Simulation summary

rev-vdW-DF2 predicts that the band of the torsion of OH bonded to Si (one mode per cell) at the reacting site before the step O-HfI3* + H → O-HfI2* + HI (earlier: HfI4 binds at O-H and loses I as HI) on α-cristobalite SiO2(101) slab bearing 4.9 single silanols (≡Si-OH) per square nanometer of surface (supercell cross-section 1.6 nm²) (remark: such values missed their lab check in r2SCAN+rVV10) has a harmonic wavenumber of 449 cm-1.